Compound & Symmetry & Case & Theory & Remark & Surface energy γ [J/m^2] \\
\hline
(100)-oriented tetragonal Zr2PtGa2 surface & #127 & film 16.2 angstroms in thickness & HISS & doubtful: it includes the strain energy of another functional's geometry & 2.23 \\
BaMgAg & I4/mmm & (100) surface, 4.7 Å film & LDA & doubtful: it includes the strain energy of another functional's geometry & 0.66 \\